Simulation summary

Within r²SCAN+rVV10 with HSE06 band edges, ML ZrS$_3$ supported on Bi (0001) (remark: this method failed a lab check: a barrier's change between two contacts, against spectra) is found to have a Schottky barrier to the conduction band of 0.111 eV and a Schottky barrier to the valence band of 1.913 eV.